First-principles data

- hafnium oxide (Hf4O) [Fdd2]: r²SCAN reflectance (450 nm) 53 %, reflectance (550 nm) 53 %, reflectance (633 nm) 52 %, reflectance (650 nm) 52 %
- Ca-Rh-Pd-Ga compound CaRhPd2Ga4 [R-3m]: r²SCAN reflectance (450 nm) 40 %, reflectance (550 nm) 55 %, reflectance (633 nm) 56 %, reflectance (650 nm) 56 %
- W-Rh-Pt compound WRhPt2 [Pmmn]: r²SCAN reflectance (450 nm) 65 %, reflectance (550 nm) 64 %, reflectance (633 nm) 62 %, reflectance (650 nm) 61 %
- La-Ga-Al compound La2GaAl [Amm2]: r²SCAN reflectance (450 nm) 59 %, reflectance (550 nm) 57 %, reflectance (633 nm) 53 %, reflectance (650 nm) 52 %
- PtRh3Se8 [C2/m]: r2SCAN+rVV10 reflectance (450 nm) 52 %, reflectance (550 nm) 49 %, reflectance (633 nm) 46 %, reflectance (650 nm) 46 %
- strontium nickel copper germanide (Sr2Ni3CuGe4) [P-4m2]: r²SCAN reflectance (450 nm) 37 %, reflectance (550 nm) 52 %, reflectance (633 nm) 62 %, reflectance (650 nm) 63 %
- Rh-Ga-Al compound RhGaAl4 [I4_1/amd]: r²SCAN reflectance (450 nm) 54 %, reflectance (550 nm) 43 %, reflectance (633 nm) 44 %, reflectance (650 nm) 46 %
- RhAsO4 [Cmmm]: r²SCAN reflectance (450 nm) 24 %, reflectance (550 nm) 26 %, reflectance (633 nm) 23 %, reflectance (650 nm) 23 %
- Ta-Ni-Ga compound TaNi9Ga2 [P4/mmm]: r²SCAN reflectance (450 nm) 58 %, reflectance (550 nm) 61 %, reflectance (633 nm) 67 %, reflectance (650 nm) 68 %
- Ag5AuSn2 [Pbam]: r²SCAN reflectance (450 nm) 65 %, reflectance (550 nm) 65 %, reflectance (633 nm) 75 %, reflectance (650 nm) 76 %
- gallium chromium telluride (Ga2CrTe4) [P-3m1]: r2SCAN+rVV10 reflectance (450 nm) 36 %, reflectance (550 nm) 30 %, reflectance (633 nm) 29 %, reflectance (650 nm) 30 %
- lanthanum gold arsenide (LaAu4As) [F-43m]: r²SCAN reflectance (450 nm) 53 %, reflectance (550 nm) 58 %, reflectance (633 nm) 55 %, reflectance (650 nm) 56 %
- platinum germanide (Pt3Ge) [I4/mcm]: r²SCAN reflectance (450 nm) 57 %, reflectance (550 nm) 56 %, reflectance (633 nm) 58 %, reflectance (650 nm) 58 %
- Rh-In compound Rh2In [Pnma]: r²SCAN reflectance (450 nm) 58 %, reflectance (550 nm) 63 %, reflectance (633 nm) 67 %, reflectance (650 nm) 68 %
- Sr-Pd-Sn compound SrPd2Sn [Pnma]: r²SCAN reflectance (450 nm) 50 %, reflectance (550 nm) 52 %, reflectance (633 nm) 51 %, reflectance (650 nm) 50 %
- Ti6Ge2Sb [P-62m]: r²SCAN reflectance (450 nm) 50 %, reflectance (550 nm) 40 %, reflectance (633 nm) 57 %, reflectance (650 nm) 58 %